Compound & Case & Method & Remark & Result \\
\hline
a-SiCN:H (21 at.% H, Si46N32C26H28) & reaction Si-C + H2 → Si-H + H-C of one molecule with one Si-C bond, one reaction site picked for a low-lying product, bond length 1.9 Å, first shell of the attacked Si: 2 N and 2 C, of the leaving C: 3 Si at 110° and 117° to the bond & r²SCAN on r²SCAN+rVV10 geometries & the same calculation in r2SCAN+rVV10 missed its lab check on reaction energies; the glass is a bond-switching model; other bonds change too; this glass's gap and easiest reactions may be those of defects & E(product) − E(empty glass) − E(free molecule) -1.42 eV \\
hydroxylated α-Al2O3(0001), with 15.3 bridging OH per nm² & reaction O-H* + O-BCl2* → (O)2BCl* + HCl (later ligand exchange; following O-H* + BCl3 → O-BCl2* + HCl; the grafted B is bonded to one O of the surface), 1.37 nm² cell & rev-vdW-DF2//r²SCAN+rVV10 & not checked against measurements & ΔE_rxn (separated products, best site found) -0.21 eV \\